DFT results

[r²SCAN+rVV10] Sb5As3Se12 [Pm] (remark: doubtful: it includes the strain energy of another functional's geometry): ΔE_mix vs. Pnma Sb2Se3 and Pnma As2Se3 = 12.47 meV atom⁻¹
[r²SCAN+rVV10] SbAs3Se6 [Pmc21] (remark: doubtful: it includes the strain energy of another functional's geometry): ΔE_mix vs. Pnma Sb2Se3 and Pnma As2Se3 = 9.521 meV atom⁻¹